Simulation summary

Calculations on PtAu in P6_3/mmc, no. 194 with EAM (force field) yield a total energy with respect to the CuPt structure type of 0.200 meV/atom. Calculations on PdAg in Fd-3m, no. 227 with MACE-MPA-0 (machine-learned potential) yield a total energy with respect to the CuPt structure type of 2.13 meV/atom.